Calculated properties

We ran PBE on rhombohedral InGaAsSb(11-20) surface in R3m, #160 (6.6 Å film) and found that its surface energy σ is 0.46 J/m^2.

We ran PBE+D3(BJ) on the (11-20) surface of GaAlNAs in P3m1 (7.2 Å film) (remark: doubtful: it includes the strain energy of another functional's geometry) and found that its surface energy σ is 0.44 J/m^2.

When hexagonal Pd₆GeSi₂(10-10) surface in P-62m, #189 (5.7 Å film) is calculated with PET-OMat-S (machine-learned potential), the surface energy σ is 1.38 J/m^2.

When trigonal Ga₃P₂As(11-20) surface in P3m1, #156 (7.8 Å film) is calculated with r2SCAN (remark: doubtful: it includes the strain energy of another functional's geometry), the surface energy σ is 0.81 J/m^2.

We ran r2SCAN on the (10-11) surface plane of rhombohedral Ag (elemental silver) in R-3m, #166 (9.8 Å film) and found that its surface energy σ is 0.94 J/m^2. Measurements on Ag (Fm-3m) find a mean surface energy of 1.14 J/m².

When cubic intermetallic MgCd₃(111) surface in Pm-3m, #221 (7.7 Å film) is calculated with PBE, the surface energy σ is 0.43 J/m^2.

We ran PBE on CdI2-type palladium ditelluride(10-10) surface (10.6 Å film) and found that its surface energy σ is 0.32 J/m^2.

When the (010) surface of InGaN2 in Pmc21 (11.8 Å film) is calculated with PBE, the surface energy σ is 1.37 J/m^2.

We ran PBEsol+D3(BJ) on rhombohedral CuZnSTe(11-20) surface in R3m, #160 (7.6 Å film) (remark: doubtful: it includes the strain energy of another functional's geometry) and found that its surface energy σ is 0.75 J/m^2.

When hexagonal intermetallic AuAg(11-20) surface in P-6m2, #187 (5.8 Å film) is calculated with PBE, the surface energy σ is 0.86 J/m^2.

When the (100) surface of LaTeF in P4/nmm (8.5 Å film) is calculated with PBEsol, the surface energy σ is 0.64 J/m^2.

When tetragonal La₃PTe₂(110) surface in I4/mmm, #139 (12.7 Å film) is calculated with MACE-MPA-0 (machine-learned potential), the surface energy σ is 0.43 J/m^2.

We ran r2SCAN on rosiaite-type strontium metaantimonate(11-20) surface (5.4 Å film) (remark: doubtful: it includes the strain energy of another functional's geometry) and found that its surface energy σ is 1.18 J/m^2.

When antifluorite lithium sulphide(111) surface (13.2 Å film) is calculated with PW91 (remark: doubtful: it includes the strain energy of another functional's geometry), the surface energy σ is 0.34 J/m^2.

When the (010) surface plane of monoclinic Na₂CdSnSe₄ (sodium cadmium tin selenide) in C2/m, #12 (4.0 Å film) is calculated with PET-OMat-S (machine-learned potential), the surface energy σ is 0.10 J/m^2.

We ran PBE on the (001) surface plane of tetragonal InBi (indium bismuthide) in P4/nmm, #129 (20.1 Å film) and found that its surface energy σ is 0.18 J/m^2.

When tetragonal intermetallic Ti₂PtZn(110) surface in P4mm, #99 (4.6 Å film) is calculated with MACE-MPA-0 (machine-learned potential), the surface energy σ is 1.33 J/m^2.

We ran SevenNet-l3i5+D3(BJ) (machine-learned potential) on the (11-20) surface plane of trigonal MgGeN₂ (magnesium germanium nitride) in P3m1, #156 (8.0 Å film) and found that its surface energy σ is 1.46 J/m^2.

We ran LDA on fcc titanium(110) surface (22.9 Å film) (remark: doubtful: it includes the strain energy of another functional's geometry) and found that its surface energy σ is 2.17 J/m^2. As measured, Ti (phase not stated) has a mean surface energy of 1.7 J/m² (high temperature, printed temperature unit doubtful).

When the (110) surface plane of hafnon (hafnium orthosilicate) (7.0 Å film) is calculated with LDA, the surface energy σ is 1.79 J/m^2.

When hexagonal intermetallic Ti₂Sn(11-20) surface in P6₃/mmc, #194 (4.7 Å film) is calculated with PBEsol, the surface energy σ is 1.46 J/m^2.

When rhombohedral BeSiP₂(11-20) surface in R3m, #160 (5.4 Å film) is calculated with r²SCAN+D3(BJ) (remark: doubtful: it includes the strain energy of another functional's geometry), the surface energy σ is 1.28 J/m^2.

We ran LDA on the (010) surface plane of monoclinic HfTiO₄ (hafnium titanate) in Pc, #7 (4.9 Å film) and found that its surface energy σ is 1.05 J/m^2.

We ran PBEsol on the (11-20) surface of Li3As in P6/mmm (4.5 Å film) (remark: doubtful: it includes the strain energy of another functional's geometry) and found that its surface energy σ is 0.45 J/m^2.

When trigonal In₂GaAsSb₂(11-20) surface in P3m1, #156 (9.0 Å film) is calculated with PET-MAD-S 1.6 (machine-learned potential), the surface energy σ is 0.49 J/m^2.

When hexagonal intermetallic Ni₃Sn(0001) surface in P6₃/mmc, #194 (8.4 Å film) is calculated with SevenNet-l3i5 (machine-learned potential), the surface energy σ is 1.30 J/m^2.

When orthorhombic Sn₂F₃I(110) surface in Cmcm, #63 (4.1 Å film) is calculated with PBEsol+D3, the surface energy σ is 0.29 J/m^2.

When the (110) surface of B2 NiAl in Pm-3m (16.4 Å film) is calculated with PBEsol (remark: doubtful: it includes the strain energy of another functional's geometry), the surface energy σ is 1.86 J/m^2.

We ran PBE on orthorhombic TiGeSi(100) surface in Fdd2, #43 (4.9 Å film) and found that its surface energy σ is 1.13 J/m^2.

When monoclinic SnSi₂CGe₂(010) surface in Cm, #8 (5.5 Å film) is calculated with PET-MAD-S 1.6 (machine-learned potential), the surface energy σ is 1.01 J/m^2.

We ran EAM (force field) on hexagonal close-packed nickel(10-10) surface (8.6 Å film) and found that its surface energy σ is 1.86 J/m^2. Experimentally, Ni (fcc, Fm-3m) has a mean surface energy of 1.8 J/m².

We ran PBE on monoclinic Pb₅S₄Se(100) surface in C2/m, #12 (18.5 Å film) and found that its surface energy σ is 0.35 J/m^2.